Computed values

[r2SCAN] ScFe₂Sn (I4/mmm): E_f = -0.04 eV/atom
[r2SCAN] Cs₂SrSnI₆ (Pmn2₁): E_f = -1.49 eV/atom